When neutral antisite arsenic on the phosphorus sublattice (As_P) (site 4 of 4) in monoclinic InAl₇P₄As₄ (No. 6) (32-atom supercell) is calculated with MGGAC, the theoretical width of the largest electronic gap close to EF is 2.511 eV and the theoretical energy gap between occupied and unoccupied states is 2.511 eV.